With rVV10, we obtain for S4 Sn1 W1 in Cm a calculated E_g of 0.00 eV.